α-cristobalite SiO2(101) surface with 4.9 single silanol groups per nm², F atom (bonded to Ge; accepting an H bond from O; one of 3 alike) of intact adsorbed GeF4, coverage 0.61 per nm²
functional: HSE06 ΔSCF on r²SCAN+rVV10 geometries
remark: not checked against measurements; at best metastable, as a reacted form is lower
F 1s core-level shift (CLS) from the line of F bound to Ge in gas-phase GeF4: -1.71 eV

hexagonal osmium in P6_3/mmc, free-standing 0.63 nm diameter [2-1-10] nanowire, 6 atoms per repeat, 300 K, current along the wire
functional: DFT-r2SCAN
remark: not checked against measurements; its moments are unsure; another spin state competes
ballistic conductance at E − E_F = -0.2 eV: 6.00 G₀
ballistic conductance at E − E_F = -0.1 eV: 5.76 G₀
ballistic conductance at E − E_F = +0.1 eV: 5.05 G₀
ballistic conductance at E − E_F = +0.2 eV: 5.04 G₀